| Compound | Symmetry | Method | Mean electron mass [electron masses] |
|---|---|---|---|
| Cs3Na3H4F2 | Amm2, no. 38 | r2SCAN+D3(BJ)-ATM | 1.06 |